DFT results

When trigonal NaPbLaIr6B7N7Te12 [P3] is calculated with r²SCAN+rVV10, the exfoliation energy is 27.3 meV/Å². When HfTaSe4 [P2/m] is calculated with r²SCAN+rVV10, the exfoliation energy is 21.2 meV/Å². When monoclinic Sr6Pb12(OH)4S15Br2 [Cm] is calculated with vdW-DF3-opt2, the exfoliation energy is 25.7 meV/Å², the depth of a free layer's highest filled level below the vacuum's is 3.67 eV, the net moment of a free layer is 0 μB per nm², the calculated excess of a free layer's band gap over the crystal's is -0.32 eV and the step in the vacuum level across a free layer is 2.88 eV. We ran r²SCAN+U+rVV10 on triclinic Co16MoO4(TeO6)4(TeO3)3 [P1] and found that its exfoliation energy is 18.2 meV/Å². We ran rev-vdW-DF2 on monoclinic PtRhSe2Cl2 [P21/m] and found that its exfoliation energy is 17.4 meV/Å². We ran r²SCAN+rVV10 on trigonal KNaCaO2 [P-3m1] and found that its exfoliation energy is 8.5 meV/Å².